Computed values

Gd<sub>2</sub>Si<sub>2</sub>O<sub>7</sub>(010) slab in P2<sub>1</sub>/c, No. 14, 16.5 Å thick film by HISS → electron affinity 1.60 eV
Ti<sub>4</sub>FeNi in Cmmm, No. 65 by DFT-LDA (remark: doubtful: it includes the strain energy of another functional's geometry) → energy of formation -0.26 eV/atom
SrIrIn2 in Cmcm, (001) surface, 8.0 Å film by DFT (r2SCAN) → surface energy 0.92 J/m2
SnZnCrSe<sub>4</sub> in Imma, No. 74 by DFT (r2SCAN) → density of states within about 0.4 eV of the Fermi level 0.334 states/eV per atom, spin polarisation near the Fermi level 29.85 %, largest spin moment on one atom 3.186 μB
Cs<sub>2</sub>CdGeS<sub>3</sub>O in P1, No. 1 by DFT (r2SCAN) (remark: doubtful) → hole mass (harmonic mean over directions) 2.517 m_e
EuHg(110) slab in Pm-3m, No. 221, 5.4 Å thick film by DFT (PBEsol) → work function 2.96 eV
BS2 in P21/c, Te substituting for S (site 2 of 4), 6.25% Te by optB88-vdW → calculated widest gap near the Fermi level 1.933 eV, calculated gap between filled and empty levels 1.933 eV
BaCo<sub>2</sub>F<sub>6</sub>(11-20) slab in P-31m, No. 162, 5.3 Å thick film by DFT (r2SCAN) → largest spin moment on one atom 2.595 μB